DFT results

A Cr atom occupying a C lattice site in 3C-SiC (F$\bar{4}$3m) (charge +1, 3 unpaired electrons, Cr relaxed off the site, like an interstitial beside a vacancy, no free-carrier scattering) was studied in PBEsol (partly with r2SCAN force constants) + T-matrix and Boltzmann transport (remark: the same calculation in r2SCAN missed its lab check on dopants that give free carriers; the defect's scattering is probably a little low; leaves out scattering by the defect's spin or reorientation; may not be converged in the phonon mesh; rough, as it's largely extrapolated to long waves), where its phonon heat conductivity for 1 × 10²¹ defects per cubic centimeter at 300 K equals 44.1 W/m·K.